First-principles data

According to BLYP, Al<sub>3</sub>PAsSb (P3m1, trigonal) has a calculated band gap of 0.5 eV.

At the DFT-PBE level, ordered Sc<sub>0.25</sub>In<sub>0.75</sub>N (Cm, monoclinic) shows a calculated band gap of 0.8 eV.

At the DFT-r2SCAN level, lanthanum tantalate (LaTaO<sub>4</sub>) (P-4m2, tetragonal) shows a calculated band gap of 2.4 eV.

At the GW (G0W0@PBE) level, Pb2ZrSnO6 (P4/mmm) shows a calculated band gap of 2.9 eV.

According to r2SCAN+D3(BJ), ordered Rb<sub>0.6</sub>Na<sub>0.4</sub>Br (I4/mmm, tetragonal) (+3% isotropic strain within the (001) plane) has a calculated band gap of 4.5 eV.

At the DFT-HSE06 level, Cs<sub>2</sub>RbPb<sub>3</sub>I<sub>9</sub> (P-3m1, trigonal) shows a calculated band gap of 2.0 eV.

At the PBEsol+D3 level, CSi<sub>5</sub> (I-4m2, tetragonal) (+0.75% shear deformation between [100] and [001]) shows a calculated band gap of 0.0 eV.

At the DFT-r2SCAN level, Mg<sub>2</sub>In<sub>2</sub>O<sub>5</sub> (P6<sub>3</sub>/mmc, hexagonal) (+1% isotropic strain within the (11-20) plane) shows a calculated band gap of 2.0 eV.

According to LAK, Ba2ZrPbO6 (P4/mmm) has a calculated band gap of 0.6 eV.

At the WC level, CrB (Cmcm) (+1% uniaxial strain along [010]) shows a calculated band gap of 0.0 eV. In the lab, unstrained CrB (orthorhombic, Bf type, Cmcm) shows a band gap of 0 eV (metallic, no gap).

At the DFT-HSE06 level, Rb<sub>4</sub>GaVF<sub>12</sub> (P-3m1, trigonal) (under uniaxial strain of +1.5% in the [0001] direction) shows a calculated band gap of 2.8 eV.

According to DFT-PBEsol, TiNbAl<sub>6</sub> (Cmmm, orthorhombic) has a calculated band gap of 0.0 eV.